Task: estimate the PBE0 result for a defect pair of a Zr dopant on an Al site and a Hf dopant on an Al site in aluminium nitride (AlN).
Answer: ε(+2/+1) − E<sub>v</sub> 3.91 eV, ε(+1/0) − E<sub>v</sub> 4.58 eV and ε(0/-1) − E<sub>v</sub> 5.32 eV